We ran PBEsol on HSE06 geometries on the Mg_In–Mg_In complex in c-In2O3 (charge -1, spin 1/2, on the In site with 6 O at a mean 2.18 Å and the In site with 6 O at a mean 2.19 Å, about C1 symmetry, nucleus: In with 6 O at 2.12 to 2.27 Å, 2.27 Å from the atom with the most spin) (remark: this charge is never the stable one) and found that its indium-115 quadrupole coupling constant eQV_zz/h is 140 MHz and its Voronoi atomic spin population ρ is -0.005 electrons.